{"formula": "NbWS4", "sg": "P-6m2", "case": "Se substituting for S (next to 3 Nb), 1 in 16", "xc": "PBE+D3(BJ)", "lattice constant a [Å]": 3.230, "lattice constant c [Å]": 12.06, "mean distance from the doped site to its 3 nearest neighbours [Å]": 2.575, "change in volume per atom [%]": 0.955}
{"formula": "orthorhombic intermetallic AgCuAl2", "sg": "Imm2, no. 44", "xc": "PBE", "lattice constant a [Å]": 2.897, "lattice constant b [Å]": 8.513, "lattice constant c [Å]": 4.973, "density [g/cm³]": 6.103, "mean distance to the nearest neighbour [Å]": 2.656, "shortest distance between two atoms [Å]": 2.645}
{"formula": "tetragonal LaYP2O8", "sg": "I-4m2, no. 119", "case": "germanium substitutional on phosphorus (GeP) (site 1 of 2), dopant: Ge, 16.7%", "xc": "r2SCAN", "lattice constant a [Å]": 7.097, "lattice constant c [Å]": 6.243, "mean distance from the doped site to its 4 nearest neighbours [Å]": 1.743, "change in volume per atom [%]": 2.017}
{"formula": "Hf2ZrCN2", "sg": "I4/mmm", "xc": "PBE", "lattice constant a [Å]": 3.245, "lattice constant c [Å]": 13.86}